[r2SCAN] Ba2SrMgS4 [P2/m, monoclinic]: electron effective mass = 0.46 electron masses
[mTASK] Sc2InYN4 [R3m, rhombohedral]: electron effective mass = 0.45 electron masses
[AM05] Cs5K3S2Se2 [Cm, monoclinic]: electron effective mass = 0.35 electron masses
[r²SCAN+rVV10] SnPb3Se2Te2 [R3m, rhombohedral]: electron effective mass = 0.14 electron masses
[OFR2] Mg2Zn2STe3 [Pm, monoclinic]: electron effective mass = 0.15 electron masses
[r2SCAN] Cs2Ga2BiAsO [Cm, monoclinic]: electron effective mass = 0.26 electron masses
[r2SCAN] Ba6MoWO12 [R-3, rhombohedral]: electron effective mass = 1.61 electron masses
[r2SCAN] BaPbMgO2Br2 [Cm, monoclinic]: electron effective mass = 0.72 electron masses
[PBEsol] GaAl3P3Sb [Cm] (remark: doubtful: the gap is so narrow that the bands may be inverted): electron effective mass = 0.16 electron masses
[HSE06] CsSnCl2Br [Cm, monoclinic]: electron effective mass = 0.37 electron masses
[GAM] KClF2 [P63/mmc, hexagonal]: electron effective mass = 1.23 electron masses
[r2SCAN] SbAsP6 [R3, rhombohedral]: electron effective mass = 0.76 electron masses
[TM] ScAlO3 (scandium orthoaluminate) [R-3, rhombohedral]: electron effective mass = 2.53 electron masses
[PBEsol] GaAl2P2Sb [I-4m2]: electron effective mass = 0.35 electron masses
[LDA] Cs2Rb2OAt2 [I4/mmm]: electron effective mass = 0.27 electron masses
[r2SCAN] Al5NP4 [Imm2, orthorhombic]: electron effective mass = 0.43 electron masses
[HISS] Cd2SnO4 (dicadmium stannate) [C2/m, monoclinic]: electron effective mass = 0.25 electron masses; vs experiment: Cd2SnO4 (phase not stated): electron mass 0.25 m_e (film, degenerate n-type, highest value among samples, infrared plasma reflectivity)
[HISS+SOC] Ca5Bi2O2 [P4/mmm, tetragonal]: electron effective mass = 0.19 electron masses
[SCAN+rVV10] ScAl4P3Se3 [Pmm2, orthorhombic]: electron effective mass = 0.58 electron masses
[LDA+U] CuGa2AsSeS [C2221]: electron effective mass = 0.06 electron masses
[PBEsol] Sr3CaO4 [Cmmm, orthorhombic] (remark: doubtful): electron effective mass = 0.53 electron masses
[rev-vdW-DF2] SnPbS4 [P21/c, monoclinic] (remark: doubtful: the gap is so narrow that the bands may be inverted): electron effective mass = 0.66 electron masses
[SCAN] BAl3Sb4 [P-4m2, tetragonal]: electron effective mass = 0.13 electron masses
[HSE06] Cu2GeSe3 (copper germanium selenide) [Cmc21, orthorhombic]: electron effective mass = 0.09 electron masses
[PBEsol+U] Mg2Zn3S3Te2 [R3m, rhombohedral]: electron effective mass = 0.19 electron masses
[PBEsol] BaHfSb2O8 [C2/m]: electron effective mass = 0.45 electron masses
[PBEsol] NaSr2AcTe4 [P2/m, monoclinic]: electron effective mass = 0.37 electron masses
[r2SCAN] La2TlO4F [C2/m, monoclinic]: electron effective mass = 0.37 electron masses
[r2SCAN] Rb3AgBr2 [I4/mmm, tetragonal]: electron effective mass = 0.47 electron masses
[r2SCAN] Rb2SeCl4I2 [I4/mmm, tetragonal]: electron effective mass = 0.37 electron masses
[r2SCAN] MgAs2O4 [C2/m, monoclinic] (remark: doubtful): electron effective mass = 0.72 electron masses
[AK13] Ba2AgN [R3m, rhombohedral]: electron effective mass = 0.41 electron masses